Mo₂W₂S₇Se (Cm, No. 8), -1% axial strain in the [001] direction by PBE+D3(BJ) -> a 25.01 angstrom, b lattice parameter 3.174 angstrom, lattice parameter c 5.428 angstrom, calculated density 6.812 g/cm³, average nearest-neighbor distance 2.406 angstrom, shortest bond length from S to its first coordination sphere 2.387 angstrom
SnYSbS₄, two-dimensional structure, lattice fixed to that of ScSnSbS₄ by AM05 (remark: doubtful) -> ionization potential 5.39 eV